crystal & system & method & remark & result \\
\hline
Cl-precovered (8.0 atoms/nm²) Si termination of tetragonal WSi$_2$(112) with one H adatom added & 1.24 nm² of surface per periodic cell & optB88-vdW//rev-vdW-DF2 & the same calculation in rev-vdW-DF2 missed its lab check on clean surfaces; the surface itself rearranges; the layer rearranges into a lower form than its reference; may include a further rebuilding of the surface & ΔE$_f$ (vs. H$_2$(g)) 0.14 eV; change in adsorbate binding energy from the clean surface (positive = weakened, negative = strengthened) 0.72 eV \\
V_N near the interface of coherently strained Al$_{0.5}$Ga$_{0.5}$N on GaN(0001) & 3.6 Å into the GaN from interface 2, the N face, (000-1), of GaN against Al0.5Ga0.5N, at a site bonded to 4 Ga, Fermi level at the VBM of GaN, against N2 molecules & HISS & one site in one model; not checked against measurements & E$_f$ (q = +3) -0.69 eV; E$_f$ (q = +2) 0.25 eV; E$_f$ (q = +1) 1.11 eV; E$_f$ (q = 0) 4.71 eV; E$_f$ (q = -1) 8.37 eV \\